a free-standing (100) film of 8 cation layers cut from anatase (I41/amd) TiO2, 2×1 cell, with 3 × (O added as a peroxide) on each face per 72 Å² cell by r2SCAN+rVV10 (remark: not checked against measurements) -> surface stress along the cell's 7.55 Å edge (positive if tensile) 0.82 N/m, surface stress perpendicular to the cell's 7.55 Å edge (positive if tensile) 0.11 N/m, magnitude of the shear surface stress along the cell's 7.55 Å edge 0.00 N/m